First-principles data

monoclinic KNa$_{5}$H$_{4}$F$_{2}$ (C2/m, #12)
functional: HSE06
computed band gap: 4.48 eV

orthorhombic RbHClF (Pmn2$_{1}$, #31)
functional: r²SCAN
computed band gap: 5.98 eV

orthorhombic Nb$_{2}$O$_{5}$ (Fmm2, #42), spin polarization neglected
functional: r²SCAN
computed band gap: 1.29 eV
observed: Nb2O5 (phase not stated): band gap = 3.48 eV

TlSbAs4S2 (Pc, No. 7)
functional: r2SCAN+rVV10
computed band gap: 0.96 eV

Zn2AlTeCl5 (P1)
functional: r2SCAN+rVV10
computed band gap: 2.53 eV

hexagonal Hf$_{6}$PtAl$_{2}$ (P$\bar{6}$2m, #189)
functional: r²SCAN
computed band gap: 0.00 eV

cubic Rb$_{2}$PdF$_{6}$ (Fm$\bar{3}$m, #225)
functional: HSE06
computed band gap: 4.61 eV

orthorhombic TlAgSe (Pnma, #62)
functional: HSE06
computed band gap: 1.15 eV

triclinic B$_{2}$S$_{3}$ (P1, #1)
functional: r²SCAN
computed band gap: 2.75 eV
observed: B2S3 (phase not stated): band gap = 3.7 eV

triclinic Ca$_{3}$Sn$_{12}$(BO$_{3}$)$_{10}$ (P$\bar{1}$, #2)
functional: HSE06
computed band gap: 3.51 eV

orthorhombic Cs$_{2}$SrO$_{2}$ (Ibam, #72)
functional: DD-r2SCANH with spin-orbit coupling
computed band gap: 4.51 eV

orthorhombic BaTa$_{2}$S$_{4}$ (P222$_{1}$, #17)
functional: HSE06
computed band gap: 0.92 eV

alpha-P$_{3}$N$_{5}$ (C2/c, #15)
functional: HSE06
computed band gap: 5.06 eV
observed: P3N5 (amorphous): optical gap = 5.1 eV (film, approximate value)

rhombohedral ZnGaSbTe (R3m, #160)
functional: r2SCAN+rVV10
computed band gap: 0.00 eV

NbMoO5(OH) (Pc)
functional: DD-r2SCANH with spin-orbit coupling
computed band gap: 4.68 eV

triclinic CuGa$_{2}$Si$_{2}$As$_{5}$ (P1, #1)
functional: HSE06
computed band gap: 1.47 eV

tetragonal LiGdCl$_{4}$ (I4$_{1}$/a, #88)
functional: r²SCAN
computed band gap: 3.55 eV

cherepanovite (RhAs)
functional: r²SCAN
computed band gap: 0.00 eV
observed: band gap = 0 eV (B31, a metal, no gap)

triclinic Zr$_{3}$Po$_{3}$Cl$_{14}$ (P1, #1)
functional: HSE06+D3
computed band gap: 1.76 eV

tetragonal Ga$_{2}$TeS$_{2}$ (I4$_{1}$md, #109)
functional: HSE06
computed band gap: 3.02 eV

tetragonal NaMg$_{5}$As (P4/nmm, #129)
functional: r2SCAN+rVV10
computed band gap: 0.00 eV

CaCuPH (P-6m2)
functional: r²SCAN
computed band gap: 0.00 eV

TiNF (Imma)
functional: HSE06
computed band gap: 2.35 eV

rhombohedral CsBrO$_{3}$ (R3m, #160)
functional: HSE06
computed band gap: 5.63 eV